{"formula": "α-SnF2", "xc": "r2SCAN", "phonon cutoff frequency [1/cm]": 509, "highest zone-center longitudinal optical phonon frequency [1/cm]": 509, "centroid of the phonon DOS [1/cm]": 188, "Debye characteristic temperature from the first moment of the phonon spectrum [K]": 361, "widest phononic band gap [1/cm]": 22, "phonon zero-point energy EZP [meV atom⁻¹]": 35.0, "measured": "Debye temperature = 198.4 K (monoclinic, single crystal, 293 K, from elastic constants, from Hill average velocities)"}
{"formula": "rhombohedral Ba2NCl", "sg": "No. 166", "case": "electrons in the conduction band", "xc": "HSE06 + SOC", "900 K Seebeck coefficient when doped to 1e+18 carriers per cubic centimeter [uV/K]": -671, "900 K Seebeck coefficient when doped to 1e+19 carriers per cubic centimeter [uV/K]": -473, "900 K Seebeck coefficient when doped to 1e+20 carriers per cubic centimeter [uV/K]": -278, "900 K Seebeck coefficient when doped to 1e+21 carriers per cubic centimeter [uV/K]": -109}
{"formula": "C18H12N6O4Zn", "sg": "C2", "xc": "HSE06", "high-frequency dielectric constant ε∞": 2.79, "refraction index": 1.67, "optical birefringence": 0.299, "normal-incidence reflectance below the band gap": 0.063, "αel [Å³ per formula unit]": 37.4}
{"formula": "PbF4", "sg": "I4/mmm", "xc": "r2SCAN and r2SCAN+rVV10", "high-frequency dielectric constant ε∞": 2.84, "ionic dielectric constant": 7.61, "refraction index": 1.68, "optical birefringence": 0.017, "normal-incidence reflectance below the band gap": 0.065, "αel [Å³ per formula unit]": 6.40}
{"formula": "monoclinic C4H5AgN2", "sg": "No. 14", "case": "electrons in the conduction band", "xc": "HSE06 + SOC", "peak thermoelectric power factor per relaxation time at room temperature [×10¹⁰ W/(m K² s)]": 15, "peak thermoelectric power factor per relaxation time at 600 K [×10¹⁰ W/(m K² s)]": 28, "peak thermoelectric power factor per relaxation time at 900 K [×10¹⁰ W/(m K² s)]": 33}
{"formula": "tetragonal Ag2ZnSiTe4", "sg": "No. 121", "xc": "r2SCAN + SOC", "remark": "The undoped crystal's own electrons and holes change the coefficient by 10 μV/K or more up to 10¹⁸ per cm³ at 600 K and up to 10¹⁹ at 900 K, and the second set's often at heavier doping and lower temperature too. Those values, of which some even have their sign reversed, hang on the gap, and on giving electrons and holes the same relaxation time. r2SCAN usually makes a gap too narrow. HSE06 gives these bands a gap of 0.75 eV", "equilibrium electron-hole pair density of the undoped crystal at room temperature [cm^-3]": 3.1e+15, "equilibrium electron-hole pair density of the undoped crystal at 600 K [cm^-3]": 4e+17, "equilibrium electron-hole pair density of the undoped crystal at 900 K [cm^-3]": 3.6e+18}
{"formula": "monoclinic Ca2InMoO6", "sg": "No. 14", "xc": "r2SCAN+U and HSE06", "maximum polar-mode LO frequency ωLO [1/cm]": 760}
{"formula": "tetragonal Ba2InMoO6", "sg": "No. 139", "xc": "HSE06", "high-frequency dielectric constant ε∞": 4.60, "refraction index": 2.14, "optical birefringence": 0.016, "normal-incidence reflectance below the band gap": 0.132, "αel [Å³ per formula unit]": 18.4}